Simulation summary

At the DD-PBE0 on HSE06 geometries level, a substitutional cobalt impurity at the tin site (CoSn) in rutile stannic oxide (charge 0, spin 1/2, about D2h symmetry, nucleus: Sn with 6 O at 2.04 to 2.11 Å, 3.66 Å from the atom with the most spin, mean of 4 alike) (remark: the isotropic part lacks core polarization) shows an isotropic ¹¹⁹Sn hyperfine coupling a of -22.0 MHz and an axial ¹¹⁹Sn hyperfine coupling b (A∥ = a + 2b) of 0.66 MHz.